{"compound": "w-AlN", "system": "point defect Pt_i, electrically neutral", "method": "DFT-PBEsol", "distance from Pt to Al (the 2nd nearest Al) [Å]": 2.31, "stretching force constant between Pt and Al (the 2nd nearest Al) [eV/Å²]": 11.1}